Computed values

Within r2SCAN meta-GGA, Zn2As2O7 (C2/c) is found to have a bulk modulus of 72 GPa.